Simulation summary

r²SCAN+rVV10 gives C₄H₁₄CaN₂O₇ (space group P-1) an average net Bader charge per Ca atom of 1.65 e, an average net Bader charge per C atom of 1.04 e, an average net Bader charge per O atom of -1.30 e, an average net Bader charge per N atom of -1.15 e and an average net Bader charge per H atom of 0.40 e.